{"compound": "hexagonal dilithium sulfide (Li₂S)", "space_group": "#194", "system": "(11-20) surface plane, 7.8-Å-thick slab", "method": "DFT-PBEsol", "surface energy [J/m²]": 0.49}
{"compound": "monoclinic Ga₂Al₃PSb₂As₂", "space_group": "#5", "method": "LAK", "mean electron mass [electron masses]": 0.20}